- the reaction Rh(acac)(CO)2(g) + 3 O2(g) → Rh(s) + 3 CO2(g) + 4 CO(g) + 7/2 H2(g), acac: acetylacetonate: ωB97M-V with measured sublimation enthalpies (remark: this method missed its lab check) ΔH_298K for the reaction -10.05 eV
- reaction Mo(N(CH3)2)4(g) + 8 N2O(g) → Mo(s) + 8 CO(g) + 12 H2(g) + 10 N2(g): CCSD(T) with measured sublimation enthalpies ΔH_298K for the reaction -17.81 eV
- reaction Ru(dmbd)(CO)3(g) + 3 N2H4(g) → Ru(s) + 6 HCN(g) + 3 CO(g) + 8 H2(g), dmbd: 2,3-dimethylbutadiene: ωB97M(2) with measured sublimation enthalpies (remark: the same calculation in ωB97M-V missed its lab check) ΔH_298K for the reaction 7.32 eV
- reaction Ir(CH2CHCH2)(CO)3(g) → Ir(s) + CH2CCH2(g) + 3 CO(g) + 1/2 H2(g): ωB97M(2) with measured sublimation enthalpies (remark: the same calculation in ωB97M-V missed its lab check) ΔH_298K for the reaction 3.22 eV
- the reaction Co(acac)3(g) + 2 SiH4(g) → CoSi2(s) + 2 CH3CCH(g) + 3 CH2CO(g) + 3 CO(g) + 15/2 H2(g), acac: acetylacetonate: ωB97M-V with measured sublimation enthalpies and rev-vdW-DF2's formation energy of the solid (remark: this method missed its lab check) ΔH_298K for the reaction 9.13 eV
- reaction 1/2 [RhCl(PF3)2]2(g) + 3/2 [Al(CH3)2Cl]2(g) + 2 H2(g) → RhAl(s) + 2 Al(CH3)Cl2(g) + 2 PF3(g) + 4 CH4(g): CCSD(T) with measured sublimation enthalpies and rev-vdW-DF2's formation energy of the solid ΔH_298K for the reaction -2.44 eV